Computed values

## α-cristobalite SiO2(101) with 4.9 single silanols per nm², band of the antisymmetric C-H stretch of CH3 bonded to O (2 modes per cell) at the reacting site after the step O-H* + SiMe3(OMe) → O-SiMe2(OMe)* + CH4, 1.6 nm² cell
r2SCAN+rVV10 results
remark: such values missed their lab check in r2SCAN+rVV10; the product may have lower forms
ω_harm (intensity-weighted mean): 3095 cm^-1
anharmonic frequency (Morse estimate): 2966 cm^-1
harmonic vibrational frequency upon H-to-D isotopic substitution: 2300 cm^-1

## amorphous oxide with a metal composition of In:Ga:Zn = 1:4:1, pristine, quenched model 5
HSE06 ΔSCF on r2SCAN geometries results
remark: such values missed their lab check; a learned potential made the glass
shift in the average binding-energy separation (O 1s minus In 3d) with respect to crystalline In₂O₃: 0.11 eV
shift of the average ΔBE (O 1s − Ga 2p) from its value in crystalline β-Ga₂O₃: -0.27 eV
shift in the average binding-energy separation (O 1s minus Zn 2p) with respect to crystalline ZnO: -0.14 eV

## hydroxylated Al₂O₃(0001) of the α phase, with 15.3 bridging OH groups per nm², reaction O-H* + In(acac)3 → O-In(acac)2* + Hacac (first ligand exchange), 1.37 nm² supercell
HSE06-D3(BJ)//r2SCAN+rVV10 results
remark: not checked against measurements
energy change on reactant adsorption (adsorbed minus separated): -2.01 eV
ΔE_rxn (separated reactants → separated products): -0.67 eV
ΔE_rxn (separated reactants → separated products, best site found): -1.17 eV
ΔE (separated reactants → adsorbed products, before desorption): -1.02 eV
desorption energy of the gas-phase product: 0.35 eV

## ZB GaAs, nearest-neighbor Va_{As}–Be_{Ga} pair, N↑ − N↓ equivalent to 0 μB at q = 0 and 1 μB at q = -1, higher-lying local minimum at q = 0
DD-r2SCAN results
remark: one charge is never the lowest (negative U); such barriers missed their lab check, and real ones can be far lower
electron capture barrier Eb (classical, CCD, initial charge state q = 0): 0.02 eV
Marcus-theory energy barrier to electron capture, initial charge 0: 0.01 eV

## tetragonal (P42/nmc) ZrO2 with N on 3.12% of the anion sites and Cl on 3.12% of the anion sites, stress-free, Zr32O60N2Cl2 cell
r2SCAN+rVV10 results
remark: the tetragonal cell is distorted, and is tetragonal only on average
Zr effective coordination number: 6.2
mean Zr bond length: 2.143 angstrom
O effective coordination number: 3.2
mean O bond length: 2.144 angstrom
Cl effective coordination number: 3.8
mean Cl bond length: 2.642 angstrom

## V_In near the Al₂O₃/In-terminated InP(001) interface, 1.2 Å into the InP from interface 1, the upper cation-terminated (001) face of InP against Al2O3, at a site bonded to 2 O + 2 P, Fermi level at the VBM of InP, against tetragonal In
r2SCAN results
remark: one site in one model; the defect moves or rebonds away from this site; not checked against measurements
defect formation energy in charge state 0: 2.51 eV

## elementary step SiH₄(ads) + I(ads) → SiH₃(ads) + HI(ads) on Si-terminated Mo₃Si(110) at a precoverage of 5.9 I nm⁻², surface cell area 1.35 nm²
harmonic transition-state theory on r2SCAN+rVV10//rev-vdW-DF2 results
remark: the same calculation in rev-vdW-DF2 missed its lab check on clean surfaces' barriers
common logarithm of the rate constant of the forward reaction in s⁻¹ per site, at 200 °C and unit coverages: -1.1
common logarithm of the rate constant of the forward reaction in s⁻¹ per site, at 300 °C and unit coverages: 0.8
common logarithm of the rate constant of the forward reaction in s⁻¹ per site, at 400 °C and unit coverages: 2.2

## α-AlF3(01-12) at its sixfold site, reaction Al(NH2)2* + F* → Al vacancy + AlF(NH2)2(g) at a top Al atom (originally bonded to 6 F), 1.92 nm² cell
rev-vdW-DF2//r2SCAN+rVV10 results
remark: not checked against measurements
energy change on desorption of the etch product: 5.72 eV

## AlP (F-43m, No. 216), (100) cleavage, cleavage between adjacent Al and P planes spaced 1.37 Å apart
r2SCAN results
remark: on a k-mesh that may miss the band edges
computed Eg (rigid opening δ = 0.15 Å): 1.80 eV
computed Eg (rigid opening δ = 0.3 Å): 1.50 eV
computed Eg (rigid opening δ = 0.45 Å): 0.96 eV
computed Eg (rigid opening δ = 0.6 Å): 0.39 eV
computed Eg (rigid opening δ = 0.76 Å): 0.00 eV
computed Eg (rigid opening δ = 0.8 Å): 0.00 eV

## gaseous As(OH)(OiPr)2, name: hydroxydiisopropoxyarsine
ωB97M-V//ωB97X-D3(BJ) results
As 4p contribution to the orbital occupied by the extra electron in the fragmented anion: 69 %
O 2p contribution to the orbital occupied by the extra electron in the fragmented anion: 26 %
root-mean-square (RMS) radius of the attached electron's orbital in the fragmented anion: 1.8 angstrom

## polar o-ZrO₂ with 12.5% of the cations replaced by Sc and 3.12% of the O sites left vacant as compensation, in-plane cell vectors of the polar phase's (001) plane scaled by +2% biaxial strain, own orientation of lowest energy, one special quasi-random Zr₂₈Sc₄O₆₂ cell
r2SCAN+rVV10 results
average Bader charge of Sc: 2.12 e
average Bader charge of Zr: 2.68 e
average Bader charge of O: -1.35 e

## bare wurtzite ZnO(10-10), band of the antisymmetric Zn-O stretch of O bonded to Mo and three Zn (the lower in wavenumber of 2 such; one mode per cell) at the reacting site after the step MoO2Cl2 → MoO2Cl* + Cl*, 1.3 nm² cell
PBEsol results
remark: such values missed their lab check in r2SCAN+rVV10; the product may have lower forms; less sure, as it couples to atoms that were held
vibrational frequency in the harmonic approximation: 420 cm^-1

## atomic O on the stepped Ir(211) surface, 1.4 O/nm², most stable site
r2SCAN+rVV10 on rescaled rev-vdW-DF2 geometries results
remark: the same calculation in rev-vdW-DF2 missed its lab check on pure metals
formation energy of adsorbed O from H₂O(g) with H₂(g) as by-product (negative means exothermic): -0.23 eV

## the gas-phase ligand exchange TaHI4 + SiH4 → TaH2I3 + SiH3I
PW6B95-D3(BJ)//ωB97X-D3(BJ) results
remark: not checked against measurements
enthalpic barrier at 298 K from infinitely separated reactants along the singlet reaction path: 71.1 kJ mol⁻¹

## trigonally bonded (sp²) a-BN, reaction B-N + HBr → B-Br + H-N of one molecule with one B-N bond, for one 1.44 Å B–N bond chosen for its low-energy transition state, attacked B coordinated by 3 N, leaving N by 3 B, B–N–B angles 106° and 112° to that bond
PBE0-D3(BJ) on r2SCAN+rVV10 geometries results
remark: the glass is a bond-switching model
computed Eg(Γ) before the molecule arrives: 4.03 eV

## diamond cubic Si, nearest-neighbor Liᵢ–Zn_{Si} pair, charge 0, nearly C3v symmetry, atom: the defect's Li, with 1 Zn and 9 Si as neighbours
r2SCAN results
remark: a nearby empty level may soften the modes too much
on-site IFC along the stiffest principal axis (rest of the lattice fixed): 4.59 eV/Å²
middle eigenvalue of the on-site force-constant matrix with all other atoms held fixed: 3.82 eV/Å²
on-site force constant along the softest direction (all other atoms fixed): 3.74 eV/Å²

## A-La₂O₃, nearest-neighbor Va_{O}–Al_{La} pair, charge -1, spin 1/2, on the O site with 4 La at a mean 2.39 Å, about Cs symmetry, nucleus: La with 7 O at 2.33 to 2.73 Å, 3.85 Å from the atom with the most spin, mean of 2 alike
PBEsol on HSE06 geometries results
Voronoi atomic spin population ρ: 0.008 electrons

## ZrSiO₄ glass, reaction Si-O + NH3 → Si-NH2 + H-O of one molecule with one Si-O bond, at the barrier top, for a typical 1.68 Å bond whose attacked Si has 4 O neighbours and whose leaving O has 2 Si and 1 Zr neighbours at 87° and 123° to the bond
r2SCAN+rVV10 results
remark: a learned potential made the glass; other bonds change too; the highest of 3 saddles; a higher saddle may lie on the way
net Bader charge of the silicon atom under attack: 3.21 e
AIM charge on the departing oxygen atom: -1.57 e
Bader charge on the N atom of the molecule: -1.42 e
Bader charge of the transferred hydrogen: 0.42 e

## Pt (Fm-3m, No. 225), [011] step on the (100) surface, unreconstructed monolayer-high step modeled by a (5 -1 1) vicinal slab with 6.9 Å terraces, at the Pt site having 10 neighbors within a radius of 3.32 Å
PBEsol results
outward relaxation perpendicular to the vicinal surface relative to the bulk-terminated position: 0.18 angstrom
mean signed deviation of bond lengths from their bulk values: 0.6 %
mean energy of the filled d states (EF set to zero): -2.89 eV

## tetragonal BaTiO₃ (P4mm, No. 99), point defect Bi_{Ti}
r2SCAN with HSE06 band edges results
remark: the perfect host is probably unstable at 0 K; spin-orbit coupling matters here, and is left out; the host's gap is unsure; this method missed its lab check
(1+/1−) thermodynamic transition level above the valence band edge: 1.87 eV
(1+/1−) thermodynamic transition level below the conduction band edge: 1.44 eV

## Si DB backed by three O atoms near the Si₀.₅Ge₀.₅(001)/SiO₂ interface, Si₀.₅Ge₀.₅ strained to Si, 3.6 Å into the amorphous SiO2 from interface 2, total charge 0, reaction: Si-H + HF → Si-F + H2
r2SCAN results
remark: one path at one site in one model; the reactants have a lower arrangement; not checked against measurements
forward activation energy: 1.16 eV
reaction energy: -1.48 eV

## amorphous SiCN:H with a hydrogen content of 21 at.% (simulation cell Si₄₆N₃₂C₂₆H₂₈), reaction Si-H + HBr → Si-Br + H2 of one molecule with one Si-H bond, at one 1.49 Å bond picked as typical, with the attacked Si bonded to 1 H, 1 N and 2 C, and the leaving H to 1 Si, with the molecule beside it, before it reacts
r2SCAN+rVV10 results
remark: the glass is a bond-switching model
interatomic distance from the attacked Si center to the leaving-group H: 1.46 angstrom
Si–Br_mol distance at the attacked Si: 3.15 angstrom
distance d(Br–H) between the molecule's Br and the H being transferred: 1.44 angstrom
H···H separation (leaving atom to transferred atom): 1.92 angstrom

## α-quartz GeO₂ (P3₁21, No. 152), nearest-neighbor N_{O}–Hf_{Ge} pair, most stable configuration of each charge state
DD-r2SCAN results
remark: the pair may not be bound; its two charges lie on unlike sites or axes; not checked against measurements
(0/1−) thermodynamic transition level above the valence band edge: 5.05 eV
linear pressure coefficient of ε(0/-1) − E_VBM: 2 meV/GPa
pressure coefficient of the depth of the (0/-1) charge transition level below the conduction band edge: 45 meV/GPa

## the gas-phase protolysis Hf(CH3O)(OH)3 + H2O → Hf(OH)4 + CH3OH
PW6B95-D3(BJ)//ωB97X-D3(BJ) results
remark: the same calculation in ωB97M-V missed its lab check on transition metals' reaction enthalpies
reaction enthalpy ΔHr (298 K): 9.7 kJ mol⁻¹